{"compound": "Rb6NaYZr2As6", "space_group": "Ibam", "method": "r2SCAN", "mean atomic volume [Å³/atom]": 35.8}
{"compound": "Sr2Y4Bi3O4Te", "space_group": "P4/mmm", "method": "r2SCAN", "mean atomic volume [Å³/atom]": 24.0}
{"compound": "Ni2Al5Te2", "space_group": "P-3m1", "method": "r²SCAN+rVV10", "calculated bandgap energy [eV]": 0.00}
{"compound": "CaHf6TiCo6PtSb7As", "space_group": "R3m", "method": "r2SCAN", "mean atomic volume [Å³/atom]": 19.2}